GW (G₀W₀@r2SCAN) run on CsH6AsC2Se2 in C2/c, Si substituting for As, 1 in 4 finished: theoretical E_gap (HOMO-LUMO) = 2.893 eV
HSE06 run on SnGeN2 in Ima2, Bi substituting for Sn, 1 in 8 finished: theoretical E_gap (HOMO-LUMO) = 0.000 eV
DD-RSH-CAM run on tetragonal zircon BiO4V, Pt_V, 1 out of 6 finished: theoretical E_gap (HOMO-LUMO) = 1.685 eV, M_tot per cell = 1 μB, maximum spin magnetic moment on a single atom = 0.286 μB
r2SCAN+rVV10 run on monoclinic AlIn6Sb7 in Cm, Ge_In (site 4 of 6), 1 out of 18 finished: theoretical E_gap (HOMO-LUMO) = 0.000 eV
HSE06 run on monoclinic AsCuNaRb in P21/m, neutral Cu_As, periodic cell with 32 atoms finished: theoretical E_gap (HOMO-LUMO) = 0.455 eV
CAM-B3LYP run on 3R beta-CCuNS in R3m, Se_C, x_Se = 25% finished: theoretical E_gap (HOMO-LUMO) = 3.789 eV
HSE06+D3(BJ) run on triclinic As2Cl2Hg3 in P-1, Ge_As, 1 out of 10 finished: theoretical E_gap (HOMO-LUMO) = 0.000 eV
optB86b-vdW run on trigonal Cd2Hg3Se6Zn in P3m1, S_Se (next to 1 Cd and 3 Hg), 1 out of 24 finished: theoretical E_gap (HOMO-LUMO) = 0.000 eV
SCAN+rVV10 run on In10Al4SiSb13 in P1 finished: theoretical E_gap (HOMO-LUMO) = 0.000 eV
HISS run on Zn2SiO4 in I-42d, Ag substituting for Si, 1 in 8 finished: theoretical E_gap (HOMO-LUMO) = 2.685 eV, M_tot per cell = 3 μB, maximum spin magnetic moment on a single atom = 0.763 μB
optB88-vdW run on triclinic As4Ga7Sb3 in P1 finished: theoretical E_gap (HOMO-LUMO) = 0.000 eV
HISS run on CoB2O4 in C2/c, Ga substituting for Co, 25% Ga (remark: not the ground state) finished: theoretical E_gap (HOMO-LUMO) = 2.923 eV, M_tot per cell = 8 μB, maximum spin magnetic moment on a single atom = 2.618 μB